Calculated properties

Formula & Symmetry & System & Functional & Remark & Result \\
\hline
hydroxylated α-cristobalite SiO$_2$(101) (single silanols, 4.9 OH/nm²) & - & O atom (in C9H24N3O3Zr; bonded to H and O) of the adsorbed product of the step O-Zr(NEtMe)3* + O3 → O-Zr(NEtMe)2(NMeCHMe-OOOH)* (earlier: Zr(NEtMe)4 binds at O-H and loses NEtMe as HNEtMe), coverage 0.61 per nm² & r2SCAN on r2SCAN+rVV10 geometries & the product may have lower forms & Q$_{Bader}$ of O (ground state) -0.62 e \\
Co(CO)3(NO) adsorbed on Al/Co-terminated CoAl(110) precovered with 4.4 CO per nm² & - & 0.91 nm² cell & r2SCAN+rVV10//rev-vdW-DF2 & the same calculation in rev-vdW-DF2 missed its lab check on clean surfaces; the slab's lower magnetic state isn't used & adsorption energy E$_{ads}$ (negative = bound) -3.18 eV \\
bare Ir(111) & - & ordered monolayer of the thiol C11H24OS (R-SH → RS* + ½ H2, R = 11-hydroxyundecyl), 3.93 molecules per nm², 1 per cell & BEEF-vdW on rev-vdW-DF2 geometries & not checked against measurements; a thicker slab probably binds a little more strongly & per-molecule reaction energy ΔE$_r$ (from the uncoated surface and gaseous reactant, ΔE$_r$ < 0 favorable) -2.14 eV \\
gas-phase reaction Zn(C2H5)2 → ZnH(C2H5) + C2H4 & - & - & rev-vdW-DF2//PBE0-D3(BJ) & the same calculation in ωB97M-V missed its lab check & reaction enthalpy at 298 K 96.9 kJ mol⁻¹ \\
otherwise clean Si(001)-2×1 & - & reaction SiH2Cl* → SiHCl* + H* (decomposition of an adsorbed fragment; the group's H moves to a surface Si atom that is three or more bonds from its site, and its Si atom bonds to a surface Si atom that is two bonds from its site) at the two atoms of one dimer (Ge-SiH2Cl and Ge-Cl), 2.36 nm² cell & r2SCAN+rVV10 & not checked against measurements; the reference surface relaxed to a lower form & energy of reaction to the product, lowest-energy site found -0.92 eV \\
B at the Σ19 (331)[1-10] symmetric tilt grain boundary in fcc Cu & - & interstitial, 0.9 solute atoms per nm² & DFT-r2SCAN & - & shortest B-Cu contact 2.05 Å; Q$_{Bader}$ of solute B -0.35 e; change in grain boundary normal expansion with respect to the clean boundary 0.04 Å \\
O vacancy near the SiO$_2$/Al$_{0.25}$Ga$_{0.75}$N interface, polar faces of Al$_{0.25}$Ga$_{0.75}$N & - & 5.9 Å into the amorphous SiO2 from interface 1, the metal face, (0001), of Al0.25Ga0.75N against SiO2, total charge 0, reaction: among the atoms of Si-Si + H2, a step that breaks H-H and forms Si-H and Si-H & HISS + transition-state theory with a kT/h prefactor & one path at one site in one model; a more direct path may be much lower; may include a change elsewhere in the stack; not checked against measurements & log10(k$_{rev}$/s⁻¹) with zero-point energy correction at 125 °C -47.5; log10(k$_{rev}$/s⁻¹) with zero-point energy correction at 400 °C -22.6 \\
β-Si$_3$N$_4$(0001) with 6.0 NH$_2$/nm² and 6.0 NH/nm² & - & band of the antisymmetric Si-N stretch of N bonded to Hf and three Si (mixed with the skeletal bend at Si bonded to four N; the higher in wavenumber of 2 such; 4 modes per cell) at the reacting site after the step N-Hf(NH2)(NMe2)2* + NH3 → N-Hf(NH2)2(NMe2)* + HNMe2 (earlier: Hf(NMe2)4 binds at N-H and loses NMe2 as HNMe2, then NH3 replaces the grafted group's NMe2 with NH2, releasing HNMe2), 1.5 nm² cell & r2SCAN+rVV10 & such values missed their lab check in r2SCAN+rVV10; the product may have lower forms & ω$_{harm}$ (lowest mode of the band) 927 cm^-1; maximum harmonic wavenumber among the band's modes 959 cm^-1; harmonic frequency (E ⊥ surface) 953 cm^-1; IR frequency in the harmonic approximation, with the E-field along the surface 948 cm^-1 \\
the aqueous cleavage of the Si-C bond of Si(OH)3-CH3 (a cluster model of a low-k organosilicate) by HF & - & no further explicit waters, etchant at 1 mol/L, an alternative to the lowest path found, direct path with no adduct & ωB97M-V/SMD//B3LYP-D4 & this method missed its lab check & Gibbs energy of activation at 25 °C taken as the largest increase from the reactants or any preceding minimum 167.8 kJ mol⁻¹ \\
Mo(110) (clean) & - & band of the rock of CH3 bonded to N (the 2nd highest in wavenumber of 4 such; one mode per cell) at the reacting site before the step NMe2* → NMe* + CH3* (earlier: NMe2 is adsorbed alone), 1.1 nm² cell & r2SCAN+rVV10 & such values missed their lab check in r2SCAN+rVV10 & vibrational frequency in the harmonic approximation 1122 cm^-1; harmonic frequency with H replaced by D 913 cm^-1 \\
ordered Hf$_{0.5}$Zr$_{0.5}$O$_2$ & Pc & La–vacancy defect pair (LaHf–VO), an ordered alloy, in its lowest form at each charge & DD-r2SCAN & not checked against measurements & acceptor level (0/−) above E$_v$ 4.99 eV; pressure derivative of the (0/-1) level position above the valence-band maximum 8 meV/GPa; ∂(E$_{CBM}$ − ε(0/-1))/∂P 6 meV/GPa \\
4H-SiC & P63mc & P on C's site next to Sc on Si's site, 4H polytype, charge 0, C3v symmetry & PBEsol at r2SCAN's lattice & - & mean P–Si distance (defect P to 3 Si neighbours) 2.148 Å \\
amorphous In-Zn-O with In:Zn = 1:1 & - & O atom (neighbours Zn at 2.02 Å (which has 4 O), In at 2.12 Å (5 O), In at 2.16 Å (5 O), Zn at 2.26 Å (4 O); 1.61 Å from the defect) at an O vacancy (charge +2; the missing O was bonded to 2 In and 2 Zn; nearest metals Zn at 2.1 Å, Zn at 2.2 Å, In at 2.3 Å, In at 2.8 Å and In at 3.3 Å) & LAK on r2SCAN geometries & such values missed their lab check; a learned potential made the glass; the sign means little, as η is near 1 & ¹⁷O NMR quadrupolar coupling parameter C_Q -2.85 MHz; asymmetry parameter of the nuclear quadrupole interaction 0.79 \\
three-step thermal ALD of W on the W(110) surface with sequential WBr5, HI and H2 exposures & - & doses: 10 Pa for 2 s then 100 Pa for 10 s then 100 Pa for 10 s, with 5 s purges & a mean-field microkinetic model on rev-vdW-DF2 (worse than guessing on published processes) & this model missed its lab check; depends on steps whose barriers are unknown; by-products leave only because the model's crowding weakens their binding; self-limited growth & net W deposition per ALD cycle at 100 °C 0.67 atoms/nm²; net W deposition per ALD cycle at 300 °C 0.27 atoms/nm²; net W deposition per ALD cycle at 400 °C 0.64 atoms/nm² \\
an O vacancy near the interface of SiO2 on Si(110) & - & 2.6 Å into the amorphous SiO2 from interface 2, at a site bonded to 2 Si & HISS & one site in one model; shallow levels aren't counted & q for all E$_F$ within the Si band gap 0.00 e \\
the reaction Ni(tmeda)* → Ni* + tmeda* on Ni/Si-terminated NiSi(010) (axes b < a < c) & - & tmeda: tetramethylethylenediamine & rev-vdW-DF2 & this method missed its lab check & forward activation barrier from the adsorbed reactant 0.67 eV \\
Al–I bond-breaking step Al[MeC(NMe)2]I2* → Al[MeC(NMe)2]I* + I* on IrAl(110) (mixed Al/Ir termination) & - & Me-amd: N,N'-dimethylacetamidinate & harmonic transition-state theory on optB88-vdW//rev-vdW-DF2 & the same calculation in rev-vdW-DF2 missed its lab check on barriers; the barrier may be too low, as DFT didn't follow the whole path & log10 of the reverse rate constant in s⁻¹ at 300 °C, per site at unit coverages 4.3; log10 of the probability of reaction per surface impingement from the gas at 300 °C 0.0 \\
rutile SnO$_2$ & P4$_2$/mnm & In–H defect pair (In$_\text{Sn}$–H$_\text{i}$), charge +1, spin 1/2, about C1 symmetry, nucleus: Sn with 6 O at 2.04 to 2.09 Å, 4.78 Å from the atom with the most spin & r2SCAN on HSE06 geometries & the isotropic part lacks core polarization & a$_{iso}$(¹¹⁹Sn) 31.3 MHz; ¹¹⁹Sn dipolar hyperfine coupling T (A∥ = a$_{iso}$ + 2T) -0.52 MHz \\
amorphous In-Ga-Zn-O (In:Ga:Zn = 2:1:3) & - & O atom (of a hydroxyl; neighbours Zn at 1.97 Å (which has 4 O), In at 2.14 Å (6 O); H at 1.004 Å; 1.0 Å from the defect) at interstitial H (charge -1; as a hydroxyl; nearest metals Zn at 2.3 Å, In at 2.5 Å, Zn at 2.6 Å, In at 2.8 Å and In at 2.8 Å) & DFT-r2SCAN & not checked against measurements; a learned potential made the glass; it may ionize in a larger cell; metals trap two of the electrons, and in HSE06 such forms are almost never as stable as charge +1; without the cell's charged background, about 0.2 eV higher per unit of positive charge; with the core hole its sign may differ & ΔE$_B$(O 1s, initial state) with respect to the pristine-film O average 0.11 eV; O 1s binding energy shift in the initial-state approximation, relative to the same atom without the defect 0.34 eV \\
one Mg atom on substrate-free monolayer 1H-MoTe$_2$ with an isolated O_Te point defect in the top Te sublayer & - & - & r2SCAN+rVV10 & this method missed its lab check & E$_b$ at the lowest-energy site, relative to the free atom (positive = bound) 1.32 eV; energy of the transition state for crossing the sheet, with the free atom as zero 1.36 eV; lowest-energy-site energy with respect to bulk magnesium 0.49 eV; E$_f$ of the penetration transition state (μ_Mg = bulk Mg) 3.18 eV; relative energy of the deepest site (zero: adatom on pristine sheet) -0.98 eV; energy of the penetration transition state referenced to the adatom on the pristine sheet 1.71 eV \\
rutile-phase TiO$_2$ containing 2 La in place of Ti and 1 vacant O site per 16 formula units & - & lowest arrangement found, stress-free, space group P1, the ideal rutile cell's axes a ≤ b & r2SCAN+rVV10 & not checked against measurements; the rutile cell is partly reconstructed; the rutile cell can't hold a distortion that may lower it; another form of the cell is lower in this method; the cell is polar, so this may be a frozen ferroelectric's response; undoped rutile TiO2 comes out much too soft; includes local shifts around the defects & polarization P from ionic displacements and formal charges 8.9 μC cm⁻² \\
SiH$_3$CH$_3$* → CH$_3$* + SiH$_3$* on Co/Si-terminated CoSi(100) with 13.7 Si/nm² preadsorbed & - & 1.17 nm² cell & rev-vdW-DF2 & this method missed its lab check on clean surfaces' barriers; the clean surface was searched harder than the layer; it binds differently on the clean surface; the clean surface's value is doubtful & ΔE$_{TS}$ relative to the clean surface (gas-phase reference for both) 1.70 eV \\
O_i near the SiO$_2$/4H-SiC(11$\bar{2}$0) interface & - & 0.6 Å into the amorphous SiO2 from interface 1, bonded to 2 Si at charge +2, bonded to 2 Si at charge -2 & DFT-HSE06 & one site in one model; the defect moves or rebonds away from this site; this method missed its lab check; includes rebonding & mass-weighted atomic displacement on charge capture or emission, ΔQ (+2/0) 8.4 amu^½ Å \\
W3 cluster adsorbed on clean IrO$_2$(110) & - & unreacted with the surface & r2SCAN+rVV10 & this method missed its lab check; may include a change of the surface itself; rests on an intact structure that is metastable against reacting with the surface; the thin slab distorts & energy of the non-flat (heaped or upright) geometry referenced to the flat-lying geometry 1.33 eV \\
zinc-blende GaP & F-43m & N on P's site next to a vacancy of P, charge -1, C1 symmetry, local vibrational mode: the highest of 3 & DFT-r2SCAN & - & vibrational frequency in the harmonic approximation 501 cm^-1; harmonic wavenumber for a supercell of 64 lattice sites with single-k-point sampling 506 cm^-1; harmonic wavenumber after ¹⁴N → ¹⁵N isotopic substitution at the defect N atom 485 cm^-1 \\
reaction MoH2(Cp)* → MoH2* + (Cp)* on Si-terminated Mo5Si3(110) & - & - & RPBE//rev-vdW-DF2 & this method puts whole depositions too far uphill & ΔE of reaction with adsorbates at infinite separation 2.30 eV \\
AlInSe$_2$Te monolayer of the α-In$_2$Se$_3$ structure type, stacked Se-Al-Te-In-Se upward from the bottom & - & the polar form is the one with its fourfold metal below, in a form with sixfold metals and the middle anion off-centre, on its own relaxed lattice & DFT (LDA) & not checked against measurements; rough, as the gap is nearly or fully closed; the gap closes away from the polar form, so it's sensitive to the k-mesh; the polar form is unstable & ΔE relative to the polar phase -187.93 meV per 5-atom cell \\
MoS$_2$ & - & struck S lattice atom, 2H polytype, bonded to 3 Mo, 150-atom cell at 0 K, at r2SCAN+rVV10's lattice, kicked along [-0.11 -0.89 1 -0.55], 104° from pointing at a bonded neighbour, on a line that passes 1.1 Å from the S atom 4.7 Å ahead, one trajectory after a recoil of 14.3 eV & r2SCAN molecular dynamics & - & potential energy increase ΔU with respect to the ideal lattice after 443.9 fs 8.94 eV \\
aqueous Si-Ge scission with OH⁻ as the etching species (Si(GeH$_3$)(OH)$_2$-GeH$_3$ cluster for SiGe) & - & 1 further explicit water, etchant at 1 mol/L, associative path & r2SCAN-D4/SMD//B3LYP-D4 & this method missed its lab check; with so few waters the separated reactants lie too high, so the etchant seems too reactive & Gibbs free energy of the reactant complex relative to the separated reactants at 25 °C -38.3 kJ mol⁻¹; ΔG(separated reactants → TS1) for Si-O formation with 2 H transfers at 25 °C 16.6 kJ mol⁻¹; G$_{rel}$ of the 1st intermediate (adduct, T = 25 °C, referenced to separated reactants) -32.5 kJ mol⁻¹; G(TS2) − G(separated reactants) for the Si–Ge bond-breaking step at 25 °C -30.4 kJ mol⁻¹; ΔG(IM2) relative to isolated reactants (bond cleaved, new group on central atom, T = 25 °C) -75.4 kJ mol⁻¹; ΔG‡ for H transfer via TS3 measured from the separated reactants at 25 °C -65.0 kJ mol⁻¹ \\
Ga$_2$O$_3$ with an amorphous structure & - & O atom (bonded to 3 Ga; 2.67 Å from the defect) at an O vacancy holding one H (charge +1; as H on metal; the missing O was bonded to 3 Ga; nearest metals Ga at 2.0 Å, Ga at 2.0 Å, Ga at 2.2 Å, Ga at 3.1 Å and Ga at 3.3 Å) & HSE06 on r2SCAN geometries & such values missed their lab check; a learned potential made the glass & ¹⁷O NMR quadrupolar coupling parameter C_Q 4.74 MHz \\
Mo$_3$Si & Pm$\bar{3}$n & Cr3Si-type structure, in tension along [110], other stresses relaxed & DFT-r2SCAN & not checked against measurements; approximate; only a few wavevectors were tested & Cauchy stress at the first lattice instability (soft-phonon type) 30.9 GPa; tensile engineering strain at first instability 19.0 % \\
amorphous In-Ga-Zn-O (In:Ga:Zn = 2:3:1) & - & O atom (bonded to 2 Ga and 1 Zn at 1.85 to 2.11 Å), defect-free, quenched sample 3 & r2SCAN with semicore states & such values missed their lab check; a learned potential made the glass & ¹⁷O NMR quadrupolar coupling parameter C_Q 5.12 MHz \\